Computed values

Compound  Space group  System  Functional  Remark  Result
Ti2ZnN  P63/mmc  -  r²SCAN  -  spectral position of the reflectivity minimum 550 nm; R$_{min}$ at the reflectivity dip 46 %
orthorhombic S$_4$Sc$_2$Sr  Pnma, #62  -  r²SCAN  -  energy separation between the two highest valence bands 0.08 eV
orthorhombic Al$_5$Fe$_6$Ga  Cmmm, #65  -  r²SCAN  -  elastic stiffness constant C$_{11}$ 206 GPa; elastic stiffness constant C$_{12}$ 151 GPa; elastic stiffness constant C$_{13}$ 81.3 GPa; elastic stiffness constant C$_{22}$ 206 GPa; elastic stiffness constant C$_{23}$ 81.0 GPa; elastic stiffness constant C$_{33}$ 230 GPa
orthorhombic Co$_2$La$_2$O$_5$  Pnma, #62  -  r2SCAN+U  -  E_above_hull 24 meV atom⁻¹; D$_{calc}$ 6.34 g cm⁻³
cubic AlHfNiRh  F$\bar{4}$3m, #216  -  r²SCAN  -  mean Bader atomic volume of hafnium 12.4 Å³; mean Bader atomic volume of nickel 15.6 Å³; mean Bader atomic volume of rhodium 22.6 Å³; mean Bader atomic volume of aluminum 8.2 Å³
monoclinic AgO$_5$TeV  P2$_1$/c, #14  -  r²SCAN  -  bulk modulus divided by modulus of rigidity 2.51; speed of longitudinal sound waves 3.61 km s⁻¹; shear wave velocity 1.84 km s⁻¹; mean sound speed 2.06 km s⁻¹; T$_D$ 255 K; lower limit of lattice thermal conductivity 0.70 W m⁻¹ K⁻¹
hexagonal InMn$_3$Sb$_5$  P6/mmm, #191  121Sb nuclear gamma resonance (NGR) spectrum  r²SCAN  -  ⟨δ⟩ relative to InSb -1.88 mm/s
monoclinic C$_{10}$H$_{28}$ClN$_5$O$_{11}$S  C2, #5  -  r²SCAN  -  r2SCAN E$_g$ w/o SOC 4.04 eV
orthorhombic PtSr$_2$  Pnnm, #58  -  r²SCAN  -  DOS at E$_F$ with SOC 0.24 per eV per atom
Na3PS4  I-43m  -  r²SCAN  -  K$_0$ 27 GPa
monoclinic AgCaGdS$_3$  C2/m, #12  -  r²SCAN  -  E_above_hull 46 meV atom⁻¹; cohesive energy of the solid 4.77 eV per atom; D$_{calc}$ 4.96 g cm⁻³
La8Sb3AsTe4  R-3m  -  r2SCAN+rVV10  -  E$_F$-referenced center of mass of the occupied Sb 5p partial DOS -2.43 eV; occupation n_4s per As atom 1.5; E$_F$-referenced center of mass of the occupied As 4s partial DOS -10.60 eV; occupation n_4p per As atom 3.8; E$_F$-referenced center of mass of the occupied As 4p partial DOS -2.62 eV; occupation n_5s per Te atom 1.6
monoclinic Fr$_2$Li$_2$P$_2$S$_6$  C2/m, #12  -  HSE  -  calculated bandgap 3.7 eV
NaMnPuCl6  P-31c  -  r2SCAN+U  -  mean Bader effective charge Q$_B$ of Na 0.90 e; mean Bader effective charge Q$_B$ of Mn 1.46 e; mean Bader effective charge Q$_B$ of Pu 2.08 e; mean Bader effective charge Q$_B$ of Cl -0.74 e
InTi4Se8  F-43m  -  r²SCAN  -  E_above_hull 6 meV atom⁻¹; cohesive energy of the solid 4.41 eV per atom; D$_{calc}$ 5.13 g cm⁻³
orthorhombic O$_3$PRb  Pnma, #62  -  r²SCAN  -  calculated bandgap 5.6 eV
trigonal AgF$_6$Se  P312, #149  -  r²SCAN  -  elastic stiffness constant C$_{11}$ 37.0 GPa; elastic stiffness constant C$_{12}$ 21.8 GPa; elastic stiffness constant C$_{13}$ 30.8 GPa; elastic stiffness constant C$_{33}$ 56.4 GPa; elastic stiffness constant C$_{44}$ 11.8 GPa; elastic stiffness constant C$_{15}$ 6.2 GPa
Cs2CaAt2Cl2  I4/mmm  -  HSE  -  calculated bandgap 4.6 eV
tetragonal Ag$_3$Br$_4$Rb  I$\bar{4}$2m, #121  -  r2SCAN+rVV10  -  distance between the nearest silver and bromine atoms 2.68 Å; distance between the nearest rubidium and bromine atoms 3.35 Å
orthorhombic HfPt$_4$Si$_2$Y  Amm2, #38  -  r²SCAN  -  occupation n_4d per Y atom 2.3; E$_F$-referenced center of mass of the occupied Y 4d partial DOS -3.32 eV; occupation n_5d per Hf atom 2.9; E$_F$-referenced center of mass of the occupied Hf 5d partial DOS -3.16 eV; occupation n_5d per Pt atom 8.9; E$_F$-referenced center of mass of the occupied Pt 5d partial DOS -4.18 eV
tetragonal SiTe$_2$Zr$_4$  I4/mcm, #140  -  r²SCAN  -  mean Bader atomic volume of zirconium 17.0 Å³; mean Bader atomic volume of silicon 19.4 Å³; mean Bader atomic volume of tellurium 34.9 Å³
Cd2OSe  I-42d  -  r²SCAN  -  elastic stiffness constant C$_{11}$ 85.6 GPa; elastic stiffness constant C$_{12}$ 69.3 GPa; elastic stiffness constant C$_{13}$ 70.4 GPa; elastic stiffness constant C$_{33}$ 85.1 GPa; elastic stiffness constant C$_{44}$ 28.3 GPa; elastic stiffness constant C$_{66}$ 18.1 GPa
MnPt2Cu  P4/mmm  -  r²SCAN  -  (ρλ)_max (worst transport axis) 11.9 ×10⁻¹⁶ Ω m²
Ti6RhSb2  P-62m  -  r²SCAN  metallic, and in good metals electrons carry most of the heat  bulk modulus divided by modulus of rigidity 2.00; speed of longitudinal sound waves 5.82 km s⁻¹; shear wave velocity 3.19 km s⁻¹; mean sound speed 3.55 km s⁻¹; T$_D$ 405 K; lower limit of lattice thermal conductivity 0.99 W m⁻¹ K⁻¹